First-principles data

formula; space group; case; theory; remark; result; lab value
Cs₂NaTiCl₆; Fm3̄m, cubic; at 6 GPa; SOGGA11; -; "spin polarization near the Fermi level 100 %; maximum local spin moment 0.861 Bohr magnetons"; -
Sn₂Hg₃Se₂Te₃; C2/m, monoclinic; -; DFT (PBEsol); -; electronic density of states near the Fermi level (within about 0.2 eV) 0.308 states/eV per atom; -
C₂H₄FNS; P1̄, triclinic; -; r2SCAN+D3(BJ); -; calculated bandgap 2.95 eV; -
ScHfP₂; R3̄m, rhombohedral; -; hybrid DFT (HSE06); -; "electronic density of states near the Fermi level (within about 0.2 eV) 0.288 states/eV per atom; average v_F 8.230 10⁵ m/s"; -
Rh₄Pt₆Ni₂CuAu₃; P1, triclinic; -; MACE-MPA-0 (machine-learned potential); without LO-TO splitting; highest optical phonon frequency at Γ 208 cm^-1; -
SrS3; P-421m; -; vdW-DF3-opt2; -; "G_H 29.47 GPa; aggregate Young's modulus Y (VRH) 72.80 GPa; c11 79.44 GPa; c12 44.62 GPa; c13 21.22 GPa"; -
Heusler MnCo2Si; Fm-3m; +0.8% biaxial strain in the (001) plane; SCAN; -; calculated bandgap 0.00 eV; unstrained MnCo2Si (full-Heusler, Fm-3m): band gap 0 eV (metallic, no gap)
Mg₃ZnSTe₃; R3m, rhombohedral; -; DFT (r2SCAN); -; "c13 27.53 GPa; c33 73.97 GPa; c44 15.17 GPa; VRH Poisson's ratio 0.329; polycrystalline longitudinal elastic wave velocity v_l 4.159 km/s; v_t (polycrystal) 2.097 km/s"; -
GdBi2O4Cl; P4/mmm; -2% biaxial strain in the (001) plane; LDA (VWN); -; net spin moment 0.88 Bohr magnetons per atom; -
CdHf₂Mo; P4/mmm, tetragonal; -; MS-B86bl; -; formation energy -0.14 eV per atom; -
beta-indium(II) selenide; P6₃/mmc, hexagonal; -2% uniaxial strain along [0001]; rVV10; -; "elastic strain energy 1.459 meV/atom; uniaxial stress (+ tensile, − compressive) -0.792 GPa"; -
PuGa₃; Pm3̄m, cubic; -; TM; -; "electronic density of states near the Fermi level (within about 0.4 eV) 1.045 states/eV per atom; maximum local spin moment 5.154 Bohr magnetons"; -
ZrTiSn₂S₈; C2/m, monoclinic; -; PET-OMAD-S (machine-learned potential); -; formation energy -0.89 eV per atom; -
Ta4Co3Ir3Al6; C2; -; DFT (PBEsol); -; "electronic density of states near the Fermi level (within about 0.4 eV) 0.805 states/eV per atom; spin polarization near the Fermi level -5.03 %; maximum local spin moment 0.756 Bohr magnetons; total energy with respect to the Fmm2 configuration with 75% unlike-atom pairs -1.137 meV/atom"; -
Zr4MoGa3; I4/mcm; at 4 GPa; DFT (r2SCAN); -; electronic density of states near the Fermi level (within about 0.4 eV) 0.844 states/eV per atom; -
RuIrCuZn; F4̄3m, cubic; -; RPA@PBEsol; doubtful: it includes the strain energy of another functional's geometry; formation energy 0.14 eV per atom; -
Ga₂O₂ClBr; Pmm2, orthorhombic; -; GW (G₀W₀@HSE06); -; calculated minimum direct band gap 5.692 eV; -
lanthanum pyrosilicate (La₂Si₂O₇); P2₁, monoclinic; -; DD-RSH-CAM+SOC; -; calculated minimum direct band gap 6.646 eV; -
Mg₂HfAl; P4/mmm, tetragonal; -; DFT-LDA; -; calculated bandgap 0.00 eV; -
Al₄Ti₃O₁₂; R3̄, rhombohedral; -; LAK; -; directionally averaged hole effective mass (harmonic mean) 1.097 m_0; -
In₂AlSb₂As; Cm, monoclinic; -; TPSSh; -; calculated bandgap 0.70 eV; -
Li₂Cu₂O₃; I4₁/amd, tetragonal; -; PBEsol+DMFT; -; "maximum dynamically screened moment of a d shell in the paramagnetic state 0.821 Bohr magnetons; largest instantaneous d-shell moment m_inst 0.933 Bohr magnetons"; -
CoNiAgCu; Pmm2; +1% uniaxial strain along [001]; DFT (r2SCAN); -; volume per atom 12.7 A^3/atom; -
ordered TiSe₀.₇₅S₀.₂₅; C2, monoclinic; -; DFT (r2SCAN); -; B_0 129 GPa; -